1. PbSi7C8 (space group P3m1), -3% uniaxial strain along [0001]: PBE+D3(BJ) (remark: doubtful: the gap is so narrow that the bands may be crossed or inverted) calculated band gap 0.06 eV
2. HfSTe, nanosheet, +2% biaxial strain in its plane: PBE calculated band gap 0.18 eV
3. Al₄MoW (space group F222, no. 22): EAM (force field) (remark: doubtful: it relaxed to a cell whose proportions differ from the given one's by over 8%; without LO-TO splitting) top optical phonon 324 cm-1
4. N₄Ni₃ (space group Fd-3m, no. 227), on the lattice of Ni3O4: PET-OMAD-S (machine-learned potential) bulk modulus 198 GPa